First-principles data

formula  symmetry  system  theory  remark  result  experiment
TaNbMo2Al12  Pmmm  -  DFT-PBEsol  -  near-Fermi-level density of states (DOS, window half-width ≈ 0.4 eV) 0.406 states/eV per atom  -
WMo7N8  P-6m2  -  DFT-PBE  -  near-Fermi-level density of states (DOS, window half-width ≈ 0.4 eV) 0.394 states/eV per atom  -
Ca3SiN  Pm-3m  -  LAK  -  near-Fermi-level density of states (DOS, window half-width ≈ 0.4 eV) 0.672 states/eV per atom  -
TaMo3S8  Pmm2  neutral Mo vacancy (site 3 of 3), 24-atom cell  DFT (LDA)  -  near-Fermi-level density of states (DOS, window half-width ≈ 0.4 eV) 0.258 states/eV per atom  -
L11 CoPt  R-3m  Zn substituting for Co, 25% Zn  revPBE  -  near-Fermi-level density of states (DOS, window half-width ≈ 0.4 eV) 1.097 states/eV per atom; spin polarisation in the vicinity of the Fermi level -57.88 %; M_tot per cell 5.871 μ_B; largest local spin magnetic moment μ_spin 1.781 μ_B  -
HfTaC2  P4/mmm  F substitutional on C (F_C) (next to 2 Hf and 4 Ta), on 1 of 16 sublattice sites  DFT (LDA)  -  near-Fermi-level density of states (DOS, window half-width ≈ 0.4 eV) 0.285 states/eV per atom  -
SnSiGe2  R3m  -  RPBE  -  near-Fermi-level density of states (DOS, window half-width ≈ 0.4 eV) 0.049 states/eV per atom  -
RuZrTiN3  P3m1  S substitutional on N (S_N) (next to 3 Ru and 3 Ti), dopant: S, 16.7%  DFT-PBEsol  -  near-Fermi-level density of states (DOS, window half-width ≈ 0.4 eV) 0.348 states/eV per atom  -
L12 YAl3  Pm-3m  -  DFT-PBE  -  near-Fermi-level density of states (DOS, window half-width ≈ 0.4 eV) 0.321 states/eV per atom  -
Ti2InN  P63/mmc  Zn substitutional on In (Zn_In), on 1 of 8 sublattice sites  DFT-PBEsol  -  near-Fermi-level density of states (DOS, window half-width ≈ 0.4 eV) 0.490 states/eV per atom  -
CoNiGe4  R-3m  neutral Co vacancy, 24-atom cell  DFT-PBEsol  -  near-Fermi-level density of states (DOS, window half-width ≈ 0.4 eV) 0.437 states/eV per atom  -
MgCu2-type SrPt2  -  -  DFT (LDA)  -  near-Fermi-level density of states (DOS, window half-width ≈ 0.4 eV) 0.557 states/eV per atom  -
Pt3Ag2Au  P4/mmm  -  SCAN  doubtful  near-Fermi-level density of states (DOS, window half-width ≈ 0.4 eV) 0.694 states/eV per atom  -
LiPt2  Fd-3m  Mg substituting for Li, 1 in 8  DFT (LDA)  -  near-Fermi-level density of states (DOS, window half-width ≈ 0.4 eV) 0.368 states/eV per atom  -
TaW2N3  P-62c  -  DFT-PBEsol  -  near-Fermi-level density of states (DOS, window half-width ≈ 0.4 eV) 0.456 states/eV per atom  -
YNi2Si2  I4/mmm  neutral missing Y atom (v_Y), cell size N_atoms = 25  RPBE  -  near-Fermi-level density of states (DOS, window half-width ≈ 0.4 eV) 0.638 states/eV per atom  -
Ba4Mg2In2Si3Ge  Fmm2  neutral In vacancy, 24-atom cell  DFT-PBE  -  near-Fermi-level density of states (DOS, window half-width ≈ 0.4 eV) 0.498 states/eV per atom  -
Ru2RhAl3  P-3m1  -  SCAN  doubtful  near-Fermi-level density of states (DOS, window half-width ≈ 0.4 eV) 0.462 states/eV per atom  -
MnSb  P63/mmc  -  DFT-PBEsol  -  near-Fermi-level density of states (DOS, window half-width ≈ 0.4 eV) 0.879 states/eV per atom; spin polarisation in the vicinity of the Fermi level -34.75 %; largest local spin magnetic moment μ_spin 2.901 μ_B  ordered moment = 3.3 μB (powder, for Mn, 293 K, form factor extrapolated to H = 0, neutron diffraction)
CuIrO3  R-3c  -  DFT-PBE  -  near-Fermi-level density of states (DOS, window half-width ≈ 0.4 eV) 0.767 states/eV per atom  -
ZnSiPAs  R3m  -  revPBE+D3(BJ)  -  near-Fermi-level density of states (DOS, window half-width ≈ 0.4 eV) 0.072 states/eV per atom  -
Zr5C2N3  R-3m  P substitutional on C (P_C), dopant: P, 16.7%  DFT (LDA)  doubtful: differences from other cells or methods may come from unequal k-meshes, smearings or other settings  near-Fermi-level density of states (DOS, window half-width ≈ 0.4 eV) 0.281 states/eV per atom  -
MoSi  P213  Ga substitutional on Si (Ga_Si), dopant: Ga, 25%  DFT (LDA)  doubtful: the average over energy may be far from the value at the Fermi level itself, and can even change the other way  near-Fermi-level density of states (DOS, window half-width ≈ 0.4 eV) 0.587 states/eV per atom  -
PbSn2O3  P21/m  -  DFT-r2SCAN  -  near-Fermi-level density of states (DOS, window half-width ≈ 0.4 eV) 0.021 states/eV per atom  -
HfSnS2Se2  -  Cl substitutional on S (Cl_S) in a sheet, dopant: Cl, 12.5%  DFT-r2SCAN  -  near-Fermi-level density of states (DOS, window half-width ≈ 0.4 eV) 0.101 states/eV per atom  -
NbSi2C3  P3m1  neutral missing Si atom (v_Si) (site 2 of 2), cell size N_atoms = 24  SCAN  -  near-Fermi-level density of states (DOS, window half-width ≈ 0.4 eV) 0.242 states/eV per atom  -
MoW5C3Si3  P31m  -  SCAN  -  near-Fermi-level density of states (DOS, window half-width ≈ 0.4 eV) 0.375 states/eV per atom  -
SnSSe  P-6m2  -  DFT (LDA)  doubtful  near-Fermi-level density of states (DOS, window half-width ≈ 0.4 eV) 0.384 states/eV per atom  -
TiNbC2  R-3m  Mo substitutional on Ti (Mo_Ti), on 1 of 7 sublattice sites  WC  -  near-Fermi-level density of states (DOS, window half-width ≈ 0.4 eV) 0.339 states/eV per atom  -
TiTaCo6  P4/mmm  Zr substitutional on Ta (Zr_Ta), on 1 of 4 sublattice sites  DFT (LDA)  -  near-Fermi-level density of states (DOS, window half-width ≈ 0.4 eV) 1.224 states/eV per atom  -
Fe2PCl  -  Si substituting for P in a sheet, 25% Si  DFT-PBEsol  -  near-Fermi-level density of states (DOS, window half-width ≈ 0.4 eV) 0.740 states/eV per atom; spin polarisation in the vicinity of the Fermi level -14.87 %  -
MnP-type NiGe  -  (010) slab, thickness t = 5.2 Å  DFT (LDA)  -  near-Fermi-level density of states (DOS, window half-width ≈ 0.4 eV) 0.543 states/eV per atom  -